First-principles data

CaPd<sub>6</sub>Sn (P4/mmm); r2SCAN; average volume per atom 16.6 Å³/atom
Ba2TeF2 (P-3m1); HSE06; computed band gap 3.04 eV
NdNi2Sb2 (P4/nmm), (112) surface; r2SCAN; r2SCAN energy change on adsorption of CH<sub>4</sub> without dissociation -0.29 eV
CsCl-type RuZr (2 1 0); r2SCAN+rVV10; surface energy per unit area 2.85 J/m²